First-principles data

We ran a mean-field microkinetic model on RPBE//rev-vdW-DF2 (worse than guessing on published processes) on thermal ALD of rhodium films on Rh(111) from RhCl3, with N2H4 as the second reactant (doses: 10 Pa for 2 s then 100 Pa for 10 s, with 5 s purges) (remark: this model missed its lab check; unlimited, CVD-like growth from an endless supply of gas) and found that its net Rh deposition per ALD cycle at 200 °C is 2.0 atoms/nm², its net Rh deposition per ALD cycle at 300 °C is 40 atoms/nm² and its net Rh deposition per ALD cycle at 400 °C is 960 atoms/nm².